First-principles data

| formula | space group | theory | ΔEf [eV/atom] |
|---|---|---|---|
| La4PTe2S | P2/m | r2SCAN+rVV10 | -2.04 |